Simulation summary

## amorphous In-Ga-Zn oxide (In:Ga:Zn = 1:4:1), O vacancy (charge +1; the missing O was bonded to 2 Ga and 1 Zn; nearest metals Zn at 1.8 Å, Ga at 1.8 Å, Ga at 2.3 Å, Zn at 3.5 Å and In at 3.6 Å)
LAK on r2SCAN geometries results
remark: not checked against measurements; a learned potential made the glass; this form is never the stable one in HSE06
root-mean-square width of the entire electron spin resonance spectrum arising from indium, gallium and hydrogen hyperfine interactions: 73.1 mT
rms width of the whole ESR spectrum from In, Ga and H hyperfine coupling with the dominant nucleus omitted: 6.1 mT
spin PR (fraction of the ~170-atom supercell): 0.036

## amorphous Si2N2O with 1.7 NH2, 3.4 OH and 3.4 NH per nm², etch step (*NH)(*O)SiF2 + HCl(g) → (*O)SiClF2···*NH2 (HCl adding across the Si-N back bond; once the site has reacted with 1 HF), at the Si that starts bonded to F at 1.58, F at 1.60, O at 1.62 and N at 1.68 Å, 1.18 nm² cell
rev-vdW-DF2//r2SCAN+rVV10 results
remark: r2SCAN+rVV10 missed its lab check on barriers; a higher saddle may lie on the way; a lower path may exist; its edge-sharing tetrahedra may be unusually reactive; one patch of a glass that a learned potential made; one site of one small amorphous model; other bonds change too; the saddle covers only a later part of the step; the surface is metastable, as it has a lower form
ΔE‡ relative to the initial state of the path: 0.67 eV
barrier height relative to the separated reactants: -0.15 eV

## a-Ta₂O₅ (4.7 OH/nm²), MoCl5 adsorbed on a full inhibitor layer of butylphosphonic acid (bound by BuPO3H2 + OH* → PC4H10O3* + H2O; 4.7 per nm²), 1.27 nm² surface unit cell
transition-state theory on r2SCAN+rVV10 results
remark: not checked against measurements; one patch of a glass that a learned potential made; the slab has a lower form; with estimated vibrations
Arrhenius activation energy for molecular desorption (400 °C): 0.47 eV
log10 of the attempt frequency for molecular desorption in s⁻¹ at 400 °C: 16.5
decadic logarithm of the molecular desorption rate constant in s⁻¹ at 250 °C: 12.0
decadic logarithm of the molecular desorption rate constant in s⁻¹ at 400 °C: 13.0

## Ir(CH₂CHCH₂)₃ + O₃ + H₂ thermal ALD of Ir on an Ir(211) substrate, reactants dosed in the order listed, doses: 10 Pa for 2 s then 100 Pa for 10 s then 100 Pa for 10 s, with 5 s purges
a mean-field microkinetic model on rev-vdW-DF2 (worse than guessing on published processes) results
remark: this model missed its lab check; every site acts as a step edge in the model; the precursor already loosens a ligand as it lands; the model has no sink for the precursor's carbon, so any that stays limits growth; self-limited growth; growth that counts as self-limited may still rise with the dose
net per-cycle Ir growth at 300 °C: 13 atoms/nm²

## glassy InGaZnO₄, O atom (neighbours Ga at 1.87 Å (which has 4 O), Ga at 1.90 Å (4 O), In at 2.13 Å (5 O); 2.42 Å from the defect) at an O vacancy (charge +2; the missing O was bonded to 3 In and 1 Ga; nearest metals In at 2.2 Å, Ga at 2.4 Å, In at 2.4 Å, In at 2.6 Å and Ga at 3.4 Å), 1 eV broadening, energies calibrated against the measured ZnO peak
r2SCAN with a full core hole results
remark: such values missed their lab check; a learned potential made the glass
photon energy at which the O K-edge absorption cross section first reaches 0.25 Mb: 532.48 eV
intensity-weighted mean energy of the O K-edge absorption (528–548 eV): 538.22 eV
O K-edge XAS peak position (1st of 3 peaks): 533.7 eV
hν at the 2nd of 3 O K-edge absorption maxima: 536.1 eV
energy of the 3rd of 3 peaks in the O K-edge XAS spectrum: 538.8 eV

## a-SiO₂ (4.1 OH/nm²), reaction Mo(CO)6 → Mo(CO)5* + CO at a full inhibitor layer of butylphosphonic acid (bound by BuPO3H2 + OH* → PC4H10O3* + H2O; 3.4 per nm²), 1.45 nm² surface unit cell
r2SCAN+rVV10 results
remark: not checked against measurements; from a constrained structure, not a true saddle; one patch of a glass that a learned potential made; the slab has a lower form
TS energy relative to separated reactants: 1.67 eV
activation barrier relative to the adsorbed state: 2.49 eV
inhibitor-induced shift in transition-state energy (inhibited minus uninhibited surface, each at its best site): 1.29 eV

## thermally activated (plasma-free) ALD of CoSi₂ on CoSi₂(111) with Si termination, exposures in the order Co(CO)₃(NO), SiCl₄, H₂, doses: 10 Pa for 2 s then 100 Pa for 10 s then 100 Pa for 10 s, with 5 s purges
a mean-field microkinetic model on rev-vdW-DF2 (worse than guessing on published processes) results
remark: this model missed its lab check; the model has no sink for the precursor's carbon, so any that stays limits growth; no growth of CoSi2, with solid SiO2 favoured; that may be false, as this functional puts deposition too far uphill; not yet steady
net per-cycle Co growth at 300 °C: 0.081 atoms/nm²
net per-cycle Si growth at 300 °C: 0.00 atoms/nm²

## SiH4 adsorbed on Si-terminated C54-TiSi2(111) precovered with 4.4 CH3CH(CH3)O per nm², 1.36 nm² cell
RPBE//rev-vdW-DF2 results
remark: the same calculation in rev-vdW-DF2 missed its lab check on clean surfaces; the surface itself rearranges; the layer rearranges into a lower form than its reference; an adsorbed state may be short-lived; it may split as it lands; a pose with a barely broken bond is lower; the search may have missed a lower arrangement of the layer
coverage-induced change in adsorption energy from the clean surface (positive if weaker): -0.02 eV

## gas-phase reaction Co(CO)2(NO)(NH3) → Co(CO)2(NO) + NH3
ωB97M-V//PBE0-D3(BJ) results
remark: this method missed its lab check; spin-contaminated
bond dissociation enthalpy at 298 K: 89.8 kJ/mol
G(products) − G(reactants) at 298 K and 1 bar: 47 kJ/mol
G(products) − G(reactants) at 500 K and 1 bar: 17 kJ/mol
G(products) − G(reactants) at 700 K and 1 bar: -12 kJ/mol

## hydrogen-passivated Si(100)-2×1 surface with one hydrogen atom on each dimer atom, etch step (*Si)2(*SiH)SiH + HCl(g) → (*Si)2SiHCl + *SiH2 (HCl breaking the Si-Si dimer bond; doped with As; As in place of a subsurface Si, two bonds from the site), 1.18 nm² supercell
r2SCAN+rVV10 results
remark: a state is metallic, and so sensitive to the k-mesh
zero-point vibrational energy (ZPVE) correction to the barrier height from the adsorbed state: -0.13 eV
ZPE correction to E_TS (referenced to the separated reactants): -0.11 eV
ΔZPE for reactant adsorption: 0.02 eV

## Cu₂O(100) with bridging OH at an areal density of 5.6/nm², standing in for copper's native oxide, reaction O-H* + RuCpEt(CO)2 → O-RuEt(CO)2* + CpH (RuCpEt(CO)2 = dicarbonyl(cyclopentadienyl)(ethyl)ruthenium), 1.43 nm² surface unit cell
rev-vdW-DF2//r2SCAN+rVV10 results
remark: r2SCAN+rVV10 missed its lab check on barriers; a higher saddle may lie on the way
activation barrier relative to the adsorbed state: 1.45 eV
TS energy relative to separated reactants: 0.80 eV

## gaseous NiO(OH)⁺, quintet, cation of: hydroxooxonickel
ωB97M-V//ωB97X-D3(BJ) results
remark: the triplet is spin-contaminated, so the true gap may differ much; a ground state's spin is unsure
quintet-to-triplet electronic energy change: 0.03 eV